First-principles data

Q: What does r2SCAN+rVV10 give for Ti5 cluster adsorbed on monolayer MoS2 (lowest form found, unreacted with the surface) (remark: this method missed its lab check; rests on an intact structure that is metastable against reacting with the surface)?
A: The energy gain per atom on clustering of isolated adatoms (positive if clustering is favourable) is 1.11 eV, the energy to remove one atom from the cluster as an isolated adatom is 1.41 eV, the formation energy per atom with respect to bulk metal is 1.34 eV, the E_b/n relative to isolated gas-phase atoms (positive = bound) is 3.53 eV and the splitting energy into 3-atom + 2-atom adsorbed clusters is 1.32 eV.